Calculated properties

harmonic transition-state theory on RPBE//rev-vdW-DF2 gives CH3OH* → CH3O* + H* on Ir(111) with 2.5 Me-amd per nm² (1.61 nm² cell, Me-amd: N,N'-dimethylacetamidinate) a log10 kf(200 °C) in s⁻¹ of 1.9, a log10 kf(300 °C) in s⁻¹ of 3.6, a log10 kf(400 °C) in s⁻¹ of 4.7 and a log10 of the reverse rate coefficient in s⁻¹ per surface site at 300 °C, for unit coverages of the reacting species of 10.4.